SnMoO₄ (Cmmm, No. 65)
functional: DFT-r2SCAN
remark: doubtful: it includes the strain energy of another functional's geometry
ΔE_f: -1.94 eV atom⁻¹

In₃B₃P₅As (P3m1, No. 156), [0001] axis strained uniaxially by +1%
functional: MACE-MPA-0 (machine-learned potential)
volume per atom: 18.9 Å³/atom

Al₅GaP₆ (Pm, No. 6), in the unit cell of GaAl₅As₆
functional: HSE06@PBE
calculated min. direct gap: 2.472 eV

ordered Mo₀.₅W₀.₅Te₁.₅S₀.₅, freestanding sheet
functional: DFT-r2SCAN
mean nearest-neighbour (NN) spacing: 2.564 Å
thickness between the outermost atoms: 3.837 Å
cell parameter a: 6.885 Å
lattice parameter b: 11.97 Å
average distance from the Mo site to its first coordination shell: 2.415 Å

MgZn5Se3Te3 (P3m1), +1.12% shear strain between [11-20] and [0001]
functional: DFT-PBEsol
mean nearest-neighbour (NN) spacing: 2.500 Å
minimum first-shell coordination distance d_min of Se: 2.438 Å
largest Se–ligand distance in the first coordination shell: 2.554 Å

BaCa₃O (Pm3̄m, No. 221)
functional: PBE+D3
lowest zone-centre optic mode frequency (negative when imaginary): -141.4 cm-1

ordered MoSe₁.₂₅S₀.₇₅ (Cm, No. 8)
functional: DFT-HSE06
calculated energy gap: 1.41 eV

ordered RuGe₀.₇₅Sn₀.₂₅ (R3, No. 146)
functional: PW91
remark: doubtful: the gap is so narrow that the bands may be crossed or inverted
calculated min. direct gap: 0.155 eV

ordered Y₃Sc₀.₅In₀.₅N₄ (C2/m, No. 12), under uniaxial strain of +4.5% in the [100] direction, other dimensions fixed
functional: SevenNet-0 (machine-learned potential)
ΔE vs. the undeformed cell: 25.32 meV/atom
axial stress under uniaxial loading (tensile positive): 12.62 GPa

MoVCl₆ (P3̄1m, No. 162), (101̄0) plane strained biaxially by -1%
functional: rVV10
density of states N(E) averaged over approximately E_F ± 0.2 eV: 0.592 states/eV per atom
spin polarization P close to the Fermi level: 79.83 %
maximum local spin moment: 1.417 Bohr magnetons
ΔE vs. the undeformed cell: 0.893 meV/atom
mean in-plane stress σ_∥ (positive = tensile): -0.712 GPa

ordered BaZr₀.₅Ti₀.₅O₃ (P4mm, No. 99)
functional: DFT-HSE06
calculated min. direct gap: 3.404 eV

RbYS2 (R-3m), -1% biaxial strain in the (11-20) plane
functional: HSE06@PBE
calculated min. direct gap: 4.058 eV